Computed values

Cu2TeBr6 (space group R-3) by TM → conduction-band effective mass 0.58 m0
ZnNbVO₆ (zinc niobium vanadium oxide) (space group Cm), +2% uniaxial strain along [100] by DFT-LDA (remark: doubtful) → conduction-band effective mass 2.60 m0
C₂₀H₁₀N₂ (space group P1̄), at 2 GPa by DFT-LDA → conduction-band effective mass 2.27 m0
Al2Te3 (space group I41md) by GGA-PBEsol → conduction-band effective mass 0.36 m0
Zn₂CdSnO₄ (zinc cadmium tin oxide) (space group Imm2) by GGA-PBEsol → conduction-band effective mass 0.60 m0
RbIBr6 (space group R-3m) by r2SCAN meta-GGA (remark: doubtful) → conduction-band effective mass 0.19 m0
ordered BiSb₂O₄Br₀.₅Cl₀.₅ (space group I4/mmm), on the lattice of In2Sb4O8BrCl by r2SCAN meta-GGA → conduction-band effective mass 0.30 m0
Cs₂K₂CdAsP (space group R3̄m), R-3m order with 100% unlike pairs by r2SCAN meta-GGA → conduction-band effective mass 0.30 m0
ordered Mg₀.₁₂₅Zn₀.₈₇₅O (space group P3m1) by GGA-PBEsol → conduction-band effective mass 0.17 m0
Na₂BaSiSe₄ (space group I4̄2m) by WC (remark: doubtful) → conduction-band effective mass 0.22 m0
Pb4ZnSe4Te (space group Cm), on the lattice of Pb4SnSe4Te by LAK → conduction-band effective mass 0.44 m0
ordered Cs₁.₅Rb₀.₂₅K₀.₂₅HgP (space group Cm) by DFT-LDA → conduction-band effective mass 0.82 m0
Na5H4F (space group R-3m), +0.5% biaxial strain in the (0001) plane by mBJ → conduction-band effective mass 0.66 m0
C₁₃H₁₀N₄O₅ (space group C2) by r2SCAN+D3(BJ)-ATM (remark: doubtful) → conduction-band effective mass 3.90 m0
Ga₄Al₃As₇ (gallium aluminum arsenide) (space group R3), at 4 GPa by GGA-PBEsol → conduction-band effective mass 0.33 m0
ordered PbSr₀.₅Ca₀.₅S₂ (space group P2/m) by GLLB-SC → conduction-band effective mass 0.34 m0
Pb₃MgSe₄ (lead magnesium selenide) (space group R3̄m), +1.5% uniaxial strain along [1-100] by r2SCAN meta-GGA → conduction-band effective mass 0.25 m0
C10H8Cl2F2N2Pt (space group P-1) by rVV10 → conduction-band effective mass 2.15 m0
tetragonal SrWO₄ by GGA-PBEsol → conduction-band effective mass 2.92 m0
SbGaF6 (space group R-3) by DFT-LDA (remark: doubtful) → conduction-band effective mass 0.85 m0
SnS2 (space group R-3m), at 1 GPa by rev-vdW-DF2 → conduction-band effective mass 0.39 m0
Pd₂TeSeO₆ (space group Cm), +1% uniaxial strain along [010] by HSE06 hybrid DFT → conduction-band effective mass 0.84 m0
C₂H₆Hg (space group P2₁/c) by optB86b-vdW → conduction-band effective mass 0.87 m0
H₄MnSb₃NS₆ (space group R3) by r2SCAN meta-GGA → conduction-band effective mass 0.63 m0
NaHCl₂ (space group Pnnm), +1.5% uniaxial strain along [010] by vdW-DF-cx → conduction-band effective mass 0.43 m0
Al₅N₃O₃ (space group Pmm2) by r2SCAN meta-GGA → conduction-band effective mass 0.53 m0
NaMgSbCl₆ (space group P312) by GGA-PBEsol → conduction-band effective mass 1.00 m0
C₄H₄N₈ (space group P2₁/c), at 1 GPa by BEEF-vdW → conduction-band effective mass 1.80 m0
half-Heusler TiPtGe, +1.5% uniaxial strain along [110], other dimensions held by TASK (remark: doubtful) → conduction-band effective mass 0.60 m0
ordered Ga₀.₂₅Al₀.₇₅P₀.₇₅As₀.₂₅ (space group R3m), on the lattice of GaAl3P3Sb by TPSS (remark: doubtful) → conduction-band effective mass 0.17 m0
C₆H₄Br₂O₂Se (space group Pc), at 2 GPa by rVV10 (remark: doubtful) → conduction-band effective mass 0.91 m0
SbGa₃Se₄Te₂ (space group Cm), +1.6% uniaxial strain along [100] by r2SCAN meta-GGA (remark: doubtful: the differences between the cells may be largely numerical noise or rounding) → conduction-band effective mass 0.57 m0